DFT results

Compound & Space group & System & Theory & Remark & Result \\
\hline
Hf$_{3}$BN$_{2}$ (010) surface & No. 71 & - & RPBE & on (010), next to B and Hf & activation barrier E$_{a}$ for dissociating gaseous N$_{2}$ on the surface, calculated with the RPBE functional 1.32 eV; DFT-RPBE energy of side-by-side N$_{2}$ dissociation products -2.35 eV \\
ScCoAl & Amm2 & (100) surface & RPBE & on the Sc side of (100), nearest to Sc & activation barrier E$_{a}$ for dissociating gaseous N$_{2}$ on the surface, calculated with the RPBE functional 0.18 eV \\